compound	space group	system	method	remark	result
orthorhombic BiB₃O₆	-	Bᵢ	DFT-HSE06	further charges may be stable	(+3/+1) CTL above the VBM 3.04 eV; (+3/+1) CTL below the CBM 2.33 eV; (+1/0) CTL above the VBM 4.70 eV; (+1/0) CTL below the CBM 0.68 eV; (0/-1) CTL above the VBM 5.35 eV; (0/-1) CTL below the CBM 0.02 eV
SrBiS2F	P4/nmm	-	r2SCAN + SOC	The undoped crystal's own electrons and holes change the coefficient by 10 μV/K or more up to 10¹⁸ per cm³ at 600 K and up to 10¹⁹ at 900 K, and the second set's often at heavier doping and lower temperature too. Those values, of which some even have their sign reversed, hang on the gap, and on giving electrons and holes the same relaxation time. r2SCAN usually makes a gap too narrow. HSE06 gives these bands a gap of 0.70 eV	Seebeck coefficient along c at zero doping and T = 300 K 438 μV K⁻¹; Seebeck coefficient along c at zero doping and T = 600 K 327 μV K⁻¹
BaCO₃	Pmmn	Cuᵢ, Δμ at the growth limit of lowest defect ΔHf	r2SCAN with HSE06 band edges	further charges may be stable	defect formation energy of the +2 charge state for EF at the valence band edge -0.98 eV; defect formation energy of the +1 charge state for EF at the valence band edge 0.21 eV
Zr2TiIr2	Immm	-	DFT-r2SCAN	-	Vzz(Ir) -14.7 ×10²¹ V/m²; asymmetry parameter of the electric field gradient at Ir 0.31; Ir quadrupolar coupling magnitude 291 MHz; frequency of the uppermost Ir NQR line 148 MHz
CsNpTeSe	R3m	-	r2SCAN+rVV10 shifted to the HSE06 gap	-	α_dir(589 nm) 6.0 per μm
Bi₃AuSe₂	P-3m1	197Au nuclear gamma resonance (NGR) spectrum	r2SCAN+rVV10	-	quadrupole splitting ΔEQ of Au 0.03 mm/s
Ca₈PtN₄	F-43m	-	DFT-r2SCAN	-	polaron effective mass mp* (holes) 0.56 mₑ
CsAuCl4	C2/c	-	r2SCAN+rVV10	-	Vzz(Au) -2.78 ×10²¹ V/m²; asymmetry parameter of the electric field gradient at Au 0.71
Fe₂Ni₃Ir	P2₁/m	-	DFT-r2SCAN	-	Vzz(Ir) 2.24 ×10²¹ V/m²; asymmetry parameter of the electric field gradient at Ir 0.36; Ir quadrupolar coupling magnitude 44.3 MHz; frequency of the uppermost Ir NQR line 22.6 MHz
platinum (111) coating on rutile-structured titanium dioxide (100)	-	-	r2SCAN+rVV10	this method failed a lab check: a work of adhesion's change between two substrates	ideal work of separation 0.72 J m-2; work of adhesion (capped at twice the metal surface energy) 0.72 J m-2
C₁₂H₆KN₄O₂S	P2₁/m	-	r2SCAN+rVV10	-	net spin moment 0.0 μB/atom
monolayer PbI2 on VS2	-	-	r2SCAN+rVV10 with HSE06 band edges	this method failed a lab check: a barrier's change between two contacts, against spectra	electron Schottky barrier 1.184 eV